{"formula": "gallium arsenide (GaAs)", "case": "O incorporated on the As sublattice, charge +1, no free-carrier scattering, 1e20 defects/cm³", "xc": "PBEsol (partly with r2SCAN force constants) + T-matrix and Boltzmann transport", "remark": "the same calculation in r2SCAN missed its lab check on dopants that give free carriers; the defect's scattering is probably a little low", "mean phonon-defect scattering rate from the force-constant change alone (0.5 THz) [ns⁻¹]": 0.14, "mean phonon-defect scattering rate from the force-constant change alone (1 THz) [ns⁻¹]": 4.8, "mean phonon-defect scattering rate from the force-constant change alone (1.5 THz) [ns⁻¹]": 63, "mean phonon-defect scattering rate from the force-constant change alone (2 THz) [ns⁻¹]": 45, "mean phonon-defect scattering rate from the force-constant change alone (3 THz) [ns⁻¹]": 66, "mean phonon-defect scattering rate from the force-constant change alone (4 THz) [ns⁻¹]": 18}
{"formula": "zinc-blende boron phosphide", "case": "Zr incorporated on the B sublattice, charge +1, Zr relaxed off the site, no free-carrier scattering, 1e20 defects/cm³", "xc": "r2SCAN + T-matrix and Boltzmann transport", "remark": "this method missed its lab check on dopants that give free carriers", "mean phonon-defect scattering rate from the force-constant change alone (1.5 THz) [ns⁻¹]": 0.14, "mean phonon-defect scattering rate from the force-constant change alone (2 THz) [ns⁻¹]": 0.45, "mean phonon-defect scattering rate from the force-constant change alone (3 THz) [ns⁻¹]": 2.5, "mean phonon-defect scattering rate from the force-constant change alone (4 THz) [ns⁻¹]": 9.3, "mean phonon-defect scattering rate from the force-constant change alone (6 THz) [ns⁻¹]": 180, "mean phonon-defect scattering rate from the force-constant change alone (8 THz) [ns⁻¹]": 160}
{"formula": "cubic diamond (carbon)", "case": "Si interstitial, charge -1, 1 unpaired electron, no free-carrier scattering, 1e20 defects/cm³", "xc": "HSE06 (partly with r2SCAN force constants) + T-matrix and Boltzmann transport", "remark": "the same calculation in r2SCAN missed its lab check on dopants that give free carriers; leaves out scattering by the defect's spin or reorientation; from a small supercell, whose images affect the defect strongly", "mean phonon-defect scattering rate from the force-constant change alone (4 THz) [ns⁻¹]": 0.74, "mean phonon-defect scattering rate from the force-constant change alone (6 THz) [ns⁻¹]": 7.2, "mean phonon-defect scattering rate from the force-constant change alone (8 THz) [ns⁻¹]": 210, "mean phonon-defect scattering rate from the force-constant change alone (12 THz) [ns⁻¹]": 52, "mean phonon-defect scattering rate from the force-constant change alone (16 THz) [ns⁻¹]": 160, "mean phonon-defect scattering rate from the force-constant change alone (24 THz) [ns⁻¹]": 130}
{"formula": "α-alumina", "case": "Ga incorporated on the Al sublattice, neutral, 1e20 defects/cm³", "xc": "PBEsol (partly with r2SCAN force constants) + T-matrix and Boltzmann transport", "remark": "the same calculation in r2SCAN missed its lab check", "mean phonon-defect scattering rate from the force-constant change alone (2 THz) [ns⁻¹]": 0.015, "mean phonon-defect scattering rate from the force-constant change alone (3 THz) [ns⁻¹]": 0.087, "mean phonon-defect scattering rate from the force-constant change alone (4 THz) [ns⁻¹]": 0.32, "mean phonon-defect scattering rate from the force-constant change alone (6 THz) [ns⁻¹]": 3.0, "mean phonon-defect scattering rate from the force-constant change alone (8 THz) [ns⁻¹]": 13, "mean phonon-defect scattering rate from the force-constant change alone (12 THz) [ns⁻¹]": 19}
{"formula": "zinc oxide (ZnO)", "case": "Mo incorporated on the Zn sublattice, charge +4, no free-carrier scattering, 1e20 defects/cm³", "xc": "PBEsol (partly with r2SCAN force constants) + T-matrix and Boltzmann transport", "remark": "the same calculation in r2SCAN missed its lab check on dopants that give free carriers; the defect's scattering is probably a little low; the change in the bonds probably reaches beyond the atoms calculated; rough, as a distortion around the defect is nearly unstable", "mean phonon-defect scattering rate from the force-constant change alone (1.5 THz) [ns⁻¹]": 99, "mean phonon-defect scattering rate from the force-constant change alone (2 THz) [ns⁻¹]": 210, "mean phonon-defect scattering rate from the force-constant change alone (3 THz) [ns⁻¹]": 140, "mean phonon-defect scattering rate from the force-constant change alone (4 THz) [ns⁻¹]": 130}
{"formula": "4H-silicon carbide", "sg": "P6_3mc, No. 186", "case": "Ca incorporated on the Si sublattice, 4H polytype, quasi-cubic (k) Si site, charge -2, no free-carrier scattering, 1e20 defects/cm³", "xc": "r2SCAN + T-matrix and Boltzmann transport", "remark": "this method missed its lab check on dopants that give free carriers; the defect's scattering is probably a little low", "mean phonon-defect scattering rate from the force-constant change alone (2 THz) [ns⁻¹]": 0.50, "mean phonon-defect scattering rate from the force-constant change alone (3 THz) [ns⁻¹]": 3.1, "mean phonon-defect scattering rate from the force-constant change alone (4 THz) [ns⁻¹]": 18, "mean phonon-defect scattering rate from the force-constant change alone (6 THz) [ns⁻¹]": 340, "mean phonon-defect scattering rate from the force-constant change alone (8 THz) [ns⁻¹]": 120, "mean phonon-defect scattering rate from the force-constant change alone (12 THz) [ns⁻¹]": 71}
{"formula": "zinc-blende AlAs", "sg": "F-43m", "case": "interstitial Mg, charge +2, no free-carrier scattering, 1e20 defects/cm³", "xc": "PBEsol (partly with r2SCAN force constants) + T-matrix and Boltzmann transport", "remark": "the same calculation in r2SCAN missed its lab check on dopants that give free carriers; the defect's scattering is probably a little low", "mean phonon-defect scattering rate from the force-constant change alone (0.5 THz) [ns⁻¹]": 0.0074, "mean phonon-defect scattering rate from the force-constant change alone (1 THz) [ns⁻¹]": 0.17, "mean phonon-defect scattering rate from the force-constant change alone (1.5 THz) [ns⁻¹]": 1.3, "mean phonon-defect scattering rate from the force-constant change alone (2 THz) [ns⁻¹]": 13, "mean phonon-defect scattering rate from the force-constant change alone (3 THz) [ns⁻¹]": 90, "mean phonon-defect scattering rate from the force-constant change alone (4 THz) [ns⁻¹]": 130}
{"formula": "zinc-blende aluminum phosphide", "sg": "F-43m, No. 216", "case": "H interstitial, charge +1, no free-carrier scattering, 1e20 defects/cm³", "xc": "r2SCAN + T-matrix and Boltzmann transport", "remark": "this method missed its lab check on dopants that give free carriers; the defect's scattering is probably a little low; rough, as an atom is too loosely held to be harmonic", "mean phonon-defect scattering rate from the force-constant change alone (1 THz) [ns⁻¹]": 9.7, "mean phonon-defect scattering rate from the force-constant change alone (1.5 THz) [ns⁻¹]": 350, "mean phonon-defect scattering rate from the force-constant change alone (2 THz) [ns⁻¹]": 350, "mean phonon-defect scattering rate from the force-constant change alone (3 THz) [ns⁻¹]": 64, "mean phonon-defect scattering rate from the force-constant change alone (4 THz) [ns⁻¹]": 76, "mean phonon-defect scattering rate from the force-constant change alone (6 THz) [ns⁻¹]": 53}
{"formula": "wurtzite AlN", "sg": "P63mc", "case": "As on Al's site, neutral, 1e20 defects/cm³", "xc": "r2SCAN + T-matrix and Boltzmann transport", "remark": "this method missed its lab check", "mean phonon-defect scattering rate from the force-constant change alone (2 THz) [ns⁻¹]": 1.7, "mean phonon-defect scattering rate from the force-constant change alone (3 THz) [ns⁻¹]": 14, "mean phonon-defect scattering rate from the force-constant change alone (4 THz) [ns⁻¹]": 110, "mean phonon-defect scattering rate from the force-constant change alone (6 THz) [ns⁻¹]": 130, "mean phonon-defect scattering rate from the force-constant change alone (8 THz) [ns⁻¹]": 96, "mean phonon-defect scattering rate from the force-constant change alone (12 THz) [ns⁻¹]": 87}
{"formula": "magnesium oxide (MgO)", "case": "Nb incorporated on the Mg sublattice, charge +3, no free-carrier scattering, 1e20 defects/cm³", "xc": "HSE06 (partly with r2SCAN force constants) + T-matrix and Boltzmann transport", "remark": "the same calculation in r2SCAN missed its lab check on dopants that give free carriers; the defect's scattering is probably a little low", "mean phonon-defect scattering rate from the force-constant change alone (2 THz) [ns⁻¹]": 0.61, "mean phonon-defect scattering rate from the force-constant change alone (3 THz) [ns⁻¹]": 2.9, "mean phonon-defect scattering rate from the force-constant change alone (4 THz) [ns⁻¹]": 7.3, "mean phonon-defect scattering rate from the force-constant change alone (6 THz) [ns⁻¹]": 75, "mean phonon-defect scattering rate from the force-constant change alone (8 THz) [ns⁻¹]": 160, "mean phonon-defect scattering rate from the force-constant change alone (12 THz) [ns⁻¹]": 230}
{"formula": "zinc-blende Ge0.5Si0.5", "case": "N incorporated on the Ge sublattice, ordered model, neutral, 1 unpaired electron, N relaxed off the site, 1e20 defects/cm³", "xc": "HSE06 (partly with r2SCAN force constants) + T-matrix and Boltzmann transport", "remark": "the same calculation in r2SCAN missed its lab check; leaves out scattering by the defect's spin or reorientation; from a small supercell, whose images affect the defect strongly; the real, disordered material conducts heat much less well", "mean phonon-defect scattering rate from the force-constant change alone (0.5 THz) [ns⁻¹]": 0.025, "mean phonon-defect scattering rate from the force-constant change alone (1 THz) [ns⁻¹]": 0.46, "mean phonon-defect scattering rate from the force-constant change alone (1.5 THz) [ns⁻¹]": 3.2, "mean phonon-defect scattering rate from the force-constant change alone (2 THz) [ns⁻¹]": 21, "mean phonon-defect scattering rate from the force-constant change alone (3 THz) [ns⁻¹]": 68, "mean phonon-defect scattering rate from the force-constant change alone (4 THz) [ns⁻¹]": 100}
{"formula": "cubic BAs", "sg": "F-43m", "case": "Fe on B's site, charge +1, no free-carrier scattering, 1e20 defects/cm³", "xc": "PBEsol (partly with r2SCAN force constants) + T-matrix and Boltzmann transport", "remark": "the same calculation in r2SCAN missed its lab check on dopants that give free carriers; from a small supercell, whose images affect the defect strongly", "mean phonon-defect scattering rate from the force-constant change alone (1.5 THz) [ns⁻¹]": 0.25, "mean phonon-defect scattering rate from the force-constant change alone (2 THz) [ns⁻¹]": 0.80, "mean phonon-defect scattering rate from the force-constant change alone (3 THz) [ns⁻¹]": 5.5, "mean phonon-defect scattering rate from the force-constant change alone (4 THz) [ns⁻¹]": 96, "mean phonon-defect scattering rate from the force-constant change alone (6 THz) [ns⁻¹]": 49, "mean phonon-defect scattering rate from the force-constant change alone (8 THz) [ns⁻¹]": 28}